First-principles data

AlN (aluminum nitride) (P63mc, #186), I_2 stacking fault on (0001); PBEsol on r2SCAN geometries; fault energy per unit area 196 mJ/m²
InP (indium(III) phosphide) (F-43m, #216), coherent twin interface on the (111) plane, rotation twin, with 2×10²⁰ mobile holes per cubic centimetre; r2SCAN (remark: not checked against measurements); fault energy per unit area 9.4 mJ/m²
C (carbon) (Fd-3m, #227), coherent twin interface on the (111) plane, 2% in-plane biaxial compression; LDA on r2SCAN geometries (remark: not checked against measurements); fault energy per unit area 45.1 mJ/m²
GaN (gallium(III) nitride) (P63mc, #186), (0001) I1 intrinsic stacking fault, biaxially stretched by 2% in the plane; PBEsol on r2SCAN geometries (remark: not checked against measurements); fault energy per unit area 24.7 mJ/m²
CdTe (F-43m), coherent twin boundary on (111), a rotation twin, with 10×10²⁰ free holes per cm³; r2SCAN (remark: not checked against measurements); fault energy per unit area 5.4 mJ/m²
BN (F-43m), antiphase boundary on (110), after sliding sideways from the ideal structure, with 10×10²⁰ free electrons per cm³; HSE06 on r2SCAN geometries (remark: not checked against measurements; the cell has little or no gap); fault energy per unit area 6118 mJ/m²
GaP (gallium(III) phosphide) (F-43m, #216), antiphase boundary with (110) as its boundary plane, hole-doped to 10×10²⁰ free carriers/cm³, after lateral sliding from ideal registry; HSE06 on r2SCAN geometries (remark: not checked against measurements; the cell has little or no gap); fault energy per unit area 455 mJ/m²
CdSe (cadmium selenide) (P63mc, #186), I3 (T2) fault on the (0001) plane; r2SCAN (remark: not checked against measurements); fault energy per unit area 1.2 mJ/m²; unrelaxed fault energy 1.3 mJ/m²
Y (yttrium) (P63/mmc, #194), (0001) I1 intrinsic stacking fault; RPBE on r2SCAN geometries (remark: not checked against measurements); fault energy per unit area 45.5 mJ/m²
CoAl (cobalt aluminide) (Pm-3m, #221), antiphase boundary with (112) as its boundary plane, shift vector 1/2[11-1], laterally offset from the ideal fault structure; RPBE on r2SCAN geometries (remark: the same calculation in r2SCAN missed its lab check); fault energy per unit area 1212 mJ/m²
ZnS (zinc sulphide) (F-43m, #216), shifted (110) APB, after a lateral shift from the ideal structure; r2SCAN (remark: not checked against measurements); fault energy per unit area 523 mJ/m²
SiC (F-43m), intrinsic stacking fault on (111); HSE06 on r2SCAN geometries; fault energy per unit area 7.5 mJ/m²